[rev-vdW-DF2//r2SCAN+rVV10] Si(100)-(2×1):H with one H on each dimer atom, etch step (*Si)2(*SiH)GeH + H2O2(g) → (*Si)2GeH(OH) + *SiH(OH) (H2O2 breaking the Ge-Si dimer bond; Ge in place of the reacting Si atom), periodic surface cell, 1.18 nm² in area (remark: not checked against measurements): adsorption energy of the unreacted molecule (negative = exothermic) = -0.21 eV, reaction energy from the separated reactants to the product = -4.32 eV